Simulation summary

LAK gives Co3CuAl4 (P4/mmm) a density of states within about 0.4 eV of the Fermi level of 0.357 states/eV per atom.
HSE06+D3(BJ) predicts that As substituting for S (site 1 of 4) in ZrTaMo2S8 (P-6m2) (1 in 32) has a density of states within about 0.4 eV of the Fermi level of 0.211 states/eV per atom.
HSE predicts that WIr2In (P4/mmm) has a density of states within about 0.4 eV of the Fermi level of 0.372 states/eV per atom.
optB86b-vdW gives NiAl (I41/amd, #141) a density of states within about 0.4 eV of the Fermi level of 0.275 states/eV per atom.
optB88-vdW gives a neutral Al vacancy (7-fold site) in SrCu2Al3 (Cmcm) (24-atom cell) a density of states within about 0.4 eV of the Fermi level of 0.325 states/eV per atom.
HSE predicts that neutral V_As (site 2 of 2) in In4NAs3 (Amm2, #38) (32-site supercell) has a density of states within about 0.4 eV of the Fermi level of 0.081 states/eV per atom.
optB88-vdW predicts that CaCuO2 (P4/mmm) has a density of states within about 0.4 eV of the Fermi level of 0.172 states/eV per atom.
HISS predicts that Ca2Pt7GaSi3 (I-4m2, #119) has a density of states within about 0.4 eV of the Fermi level of 0.196 states/eV per atom.
r²SCAN predicts that neutral Ga_i in Sr2Ag3GaAl4 (P-4m2, #115) (30-site supercell) has a density of states within about 0.4 eV of the Fermi level of 0.380 states/eV per atom.
GGA-PBEsol gives Au_Fe (next to 8 Fe) in D03-ordered Fe3Al (1 in every 24 substituted) a density of states within about 0.4 eV of the Fermi level of 0.999 states/eV per atom, a spin polarisation near the Fermi level of -26.59 % and a largest spin moment on one atom of 2.392 μB.
HSE predicts that Ni3In (P63/mmc) has a density of states within about 0.4 eV of the Fermi level of 0.367 states/eV per atom and a largest spin moment on one atom of 0.671 μB.
MS0 gives Co2Pd9Au (P4/mmm, #123) a density of states within about 0.4 eV of the Fermi level of 1.182 states/eV per atom, a spin polarisation near the Fermi level of -58.86 % and a largest spin moment on one atom of 2.326 μB.
HISS predicts that Ta3Si2 (P4/mbm) has a density of states within about 0.4 eV of the Fermi level of 0.394 states/eV per atom.
r²SCAN gives Pd_Al in B2 IrAl (1 in every 16 substituted) a density of states within about 0.4 eV of the Fermi level of 0.207 states/eV per atom.
HISS gives a neutral Zn-on-Ta antisite in TaCu2Zn3 (P4/mmm) (24-atom cell) a density of states within about 0.4 eV of the Fermi level of 0.268 states/eV per atom.
GGA-PBEsol gives Pt_Rh in U2Rh2In (P4/mbm, #127) (8.33% Pt-doped) a density of states within about 0.4 eV of the Fermi level of 2.258 states/eV per atom, a spin polarisation near the Fermi level of 50.15 %, a net spin moment of the cell of 16.21 μB and a largest spin moment on one atom of 1.286 μB.